Calculated properties

Task: estimate the SevenNet-l3i5 (machine-learned potential) result for the (110) face of cubic Y2NiZn (space group Fm-3m) (7.3 Å thick).
Answer: surface energy 0.71 J/m2

Task: estimate the vdW-DF3-opt1 result for the (100) face of tetragonal NbPd7 (space group I4/mmm) (7.8 Å thick) (remark: doubtful: it includes the strain energy of another functional's geometry).
Answer: surface energy 2.12 J/m2

Task: estimate the HSEsol result for As substituting for S (site 1 of 3) in a sheet of Hf2Pt2S3Se5 (1 in 9).
Answer: EA 5.07 eV

Q: What does LDA give for Sb_Sn (next to 3 Si and 1 Sn) in trigonal ordered Sn0.3125Ge0.4375Si0.25 (space group P3m1) (substitution level 1/15) (remark: doubtful: it includes the strain energy of another functional's geometry)?
A: The substitution energy E_sub is 0.70 eV.